Simulation summary

| compound | symmetry | method | result | experiment |
|---|---|---|---|---|
| Ga2 S4 Sr1 | Fddd | r²SCAN+D3 | low-frequency dielectric constant 8.5 | static permittivity 14 (orthorhombic) |
| HfMo2 | Fd-3m | revPBE+D3 | magnetic moment per atom 0.00 μB per atom | - |